Computed values

OFR2 predicts that Se-site Sb (Sb_Se) (site 1 of 4) in TaW₃S₄Se₄ [No. 8] (12.5% Sb doping) has a mean density of states in a window of roughly ±0.4 eV centred on EF of 0.275 states/eV per atom.
MACE-MPA-0 (machine-learned potential) gives a neutral vacant Bi site (Va_Bi) in Ag₂In₃Bi [No. 42] (36-atom supercell, referenced to the pure elements) an E_form of 0.42 eV.